CHGNet 0.3.0 (machine-learned potential) predicts that ZrSi2 (zirconium disilicide) [#70] has a lowest zone-center optical phonon frequency (negative if imaginary) of 70.13 cm⁻¹.
DFT-LDA predicts that CoAs6Te2 [#189] has a lowest zone-center optical phonon frequency (negative if imaginary) of -80.11 cm⁻¹.
DFT-LDA gives TiSiC2 [#156] (-2% biaxial strain in the (0001) plane) a lowest zone-center optical phonon frequency (negative if imaginary) of 189.9 cm⁻¹.
PET-OMat-S (machine-learned potential) gives Li6CoAs2 [#189] a lowest zone-center optical phonon frequency (negative if imaginary) of -37.87 cm⁻¹.
MACE-MPA-0 (machine-learned potential) gives an atomically thin sheet of GaSe (gallium monoselenide) a lowest zone-center optical phonon frequency (negative if imaginary) of 56.83 cm⁻¹.
DFT (PBEsol) gives InWO3 [#221] (-0.75% uniaxial strain along [001]) a lowest zone-center optical phonon frequency (negative if imaginary) of 97.74 cm⁻¹.
r2SCAN meta-GGA predicts that Cu3Ga [#221] has a lowest zone-center optical phonon frequency (negative if imaginary) of 156.6 cm⁻¹.
GFN1-xTB (tight binding) predicts that ordered Ge0.375Si0.625 [#156] (-0.5% biaxial strain in the (0001) plane) has a lowest zone-center optical phonon frequency (negative if imaginary) of 53.60 cm⁻¹.